DFT results

Task: estimate the r²SCAN result for tetragonal Co3Mn2Al2Ni (space group P-4m2).
Answer: DOS within ~0.2 eV of EF 0.343 states/eV per atom, spin polarization P close to the Fermi level 79.33 % and largest atomic spin magnetic moment 3.006 μ_B

Task: estimate the r²SCAN result for hexagonal Ti2TeSe (space group P-6m2).
Answer: DOS within ~0.2 eV of EF 0.655 states/eV per atom and average electron speed at the Fermi level 2.021 10⁵ m/s

Task: estimate the HISS+SOC result for rhombohedral LuNi4Ga2Al (space group R-3m) (+0.5% biaxial strain parallel to (10-10)).
Answer: DOS within ~0.2 eV of EF 0.335 states/eV per atom

Task: estimate the MS0 result for orthorhombic Pt5Zn3 (space group Cmmm).
Answer: DOS within ~0.2 eV of EF 0.494 states/eV per atom

Task: estimate the GGA-PBEsol result for orthorhombic Fe3Pt4Al (space group Pmmm).
Answer: DOS within ~0.2 eV of EF 0.634 states/eV per atom, spin polarization P close to the Fermi level -43.20 %, largest atomic spin magnetic moment 2.881 μ_B, magnetocrystalline anisotropy per atom (positive favours an easy axis over an easy plane) -0.422 meV atom⁻¹, MAE per unit volume (positive for easy-axis anisotropy) -4.978 MJ/m³ and element-resolved orbital moment for the most magnetic element 0.072 μ_B

Q: What does SG4 give for monoclinic Zr2Nb2C3 (space group C2/m)?
A: The DOS within ~0.2 eV of EF is 0.311 states/eV per atom.

Task: estimate the LDA result for tetragonal FePtAuCu (space group I-4m2).
Answer: DOS within ~0.2 eV of EF 0.862 states/eV per atom, average electron speed at the Fermi level 2.627 10⁵ m/s, spin polarization P close to the Fermi level -72.02 %, largest atomic spin magnetic moment 2.886 μ_B, magnetocrystalline anisotropy per atom (positive favours an easy axis over an easy plane) -0.564 meV atom⁻¹ and MAE per unit volume (positive for easy-axis anisotropy) -6.665 MJ/m³

Q: What does r2SCAN+rVV10 give for L12 PdCu3 (uniaxial strain ∥ [110]: +1.5%) (remark: doubtful: the k-mesh, or the interpolation on it, may be too coarse)?
A: The DOS within ~0.2 eV of EF is 0.358 states/eV per atom and the average electron speed at the Fermi level is 7.295 10⁵ m/s.

Task: estimate the rev-vdW-DF2 result for trigonal VSnS2Se2 (space group P-3m1).
Answer: DOS within ~0.2 eV of EF 0.292 states/eV per atom, spin polarization P close to the Fermi level 69.94 % and largest atomic spin magnetic moment 1.145 μ_B

Q: What does MS0 give for orthorhombic AgSn2Se3 (space group Immm) (-2% biaxial strain parallel to (001))?
A: The DOS within ~0.2 eV of EF is 0.328 states/eV per atom.

Task: estimate the r2SCAN+SOC result for monoclinic Pd7Al3 (space group C2/m) (-2.4% equibiaxial strain in (010), other strain components zero).
Answer: DOS within ~0.2 eV of EF 0.284 states/eV per atom

Task: estimate the HSE03 result for tetragonal Sc3Li4 (space group I4/mmm).
Answer: DOS within ~0.2 eV of EF 0.768 states/eV per atom

Task: estimate the LDA result for Bi3S4 (space group R-3m) (-1.6% biaxial strain in the (0001) plane).
Answer: DOS within ~0.2 eV of EF 0.409 states/eV per atom and ⟨σ∥⟩ (tension positive) -1.194 GPa

Q: What does GGA-PBEsol give for hexagonal VSn (space group P6/mmm) (-1% biaxial strain parallel to (10-10))?
A: The DOS within ~0.2 eV of EF is 0.804 states/eV per atom, the total energy per atom referenced to zero strain is 3.028 meV atom⁻¹ and the ⟨σ∥⟩ (tension positive) is -2.491 GPa.

Task: estimate the rVV10 result for V2Cr2Al5 (space group Immm) (+2% biaxial strain in the (001) plane).
Answer: DOS within ~0.2 eV of EF 0.850 states/eV per atom, spin polarization P close to the Fermi level -2.00 %, largest atomic spin magnetic moment 1.409 μ_B, total energy per atom referenced to zero strain 9.628 meV atom⁻¹ and ⟨σ∥⟩ (tension positive) 5.117 GPa

Q: What does HSE give for orthorhombic SrCu2O3 (space group Cmmm) (shear strain of +3.6% between the [001] and [010] directions)?
A: The DOS within ~0.2 eV of EF is 0.192 states/eV per atom.

Q: What does r2SCAN-L give for monoclinic CrPd3Au (space group C2/c) (magnetic ordering: ferromagnetic)?
A: The DOS within ~0.2 eV of EF is 1.051 states/eV per atom, the spin polarization P close to the Fermi level is 56.44 % and the largest atomic spin magnetic moment is 3.348 μ_B.

Task: estimate the TM result for face-centered tetragonal In (uniaxial strain ∥ [001]: +2%).
Answer: DOS within ~0.2 eV of EF 0.409 states/eV per atom and average electron speed at the Fermi level 16.23 10⁵ m/s

Task: estimate the GGA-PBEsol result for trigonal Ru3Pt2Ni (space group P3m1).
Answer: DOS within ~0.2 eV of EF 1.256 states/eV per atom

Task: estimate the mBEEF result for tetragonal Ta2WGe2 (space group P4/mbm) (+3% biaxial strain parallel to (001)).
Answer: DOS within ~0.2 eV of EF 0.591 states/eV per atom

Task: estimate the MVS result for AlAgF6 (space group R-3) (remark: doubtful: a missing or small moment may come from starting with too little spin, or none).
Answer: DOS within ~0.2 eV of EF 1.324 states/eV per atom

Q: What does LDA give for NiMo5Ir2 (space group P-4m2) (on the lattice of TiMo5Ir2)?
A: The DOS within ~0.2 eV of EF is 1.067 states/eV per atom.

Task: estimate the GGA-PBEsol result for monoclinic IrPt2PdSi4 (space group Pm).
Answer: DOS within ~0.2 eV of EF 0.236 states/eV per atom

Task: estimate the GGA-PBEsol result for monoclinic Y2Cr2B3 (space group C2/m).
Answer: DOS within ~0.2 eV of EF 0.644 states/eV per atom

Task: estimate the rVV10 result for tetragonal Hf2TiRu (space group P4/mmm) (-0.75% biaxial strain parallel to (001)).
Answer: DOS within ~0.2 eV of EF 1.259 states/eV per atom and average electron speed at the Fermi level 2.919 10⁵ m/s

Task: estimate the PBEsol+SOC result for tetragonal LiCa2RuO6 (space group I4/m) (uniaxial strain ∥ [110]: +1.6%).
Answer: DOS within ~0.2 eV of EF 0.457 states/eV per atom, largest atomic spin magnetic moment 0.434 μ_B and maximum absolute site-resolved orbital moment m_orb 0.073 μ_B

Task: estimate the v2-sregTM result for cubic YO (space group Fm-3m).
Answer: DOS within ~0.2 eV of EF 0.405 states/eV per atom and average electron speed at the Fermi level 8.439 10⁵ m/s

Q: What does mBEEF give for monoclinic ZrPt3Ge2Si2 (space group Pm) (in the unit cell of ZrNi3Ge2Si2)?
A: The DOS within ~0.2 eV of EF is 0.390 states/eV per atom.

Q: What does LDA give for orthorhombic W2Ru5Co (space group Amm2) (remark: doubtful: the average over energy may be far from the value at the Fermi level itself, and can even change the other way)?
A: The DOS within ~0.2 eV of EF is 0.873 states/eV per atom.

Q: What does GGA-PBEsol give for tetragonal Fe5RhNi2 (space group I4/mmm) (in the unit cell of Fe5RhPt2)?
A: The DOS within ~0.2 eV of EF is 1.124 states/eV per atom, the spin polarization P close to the Fermi level is -62.24 % and the largest atomic spin magnetic moment is 2.850 μ_B.

Q: What does GGA-PBEsol give for orthorhombic Ti4RhCu (space group Cmmm) (in the unit cell of Hf4RhCu)?
A: The DOS within ~0.2 eV of EF is 0.770 states/eV per atom.

Task: estimate the MS2 result for tetragonal ScTaBi (space group I4/mmm).
Answer: DOS within ~0.2 eV of EF 0.653 states/eV per atom